Simulation summary

1. tetragonal FeAu4(001) surface (space group I4/mmm), 9.9-Å-thick slab: r²SCAN D(E) averaged from about 0.2 eV below to about 0.2 eV above E_F 0.412 states/eV per atom, spin polarisation near the Fermi level -37.90 %, largest atomic spin magnetic moment 3.314 μB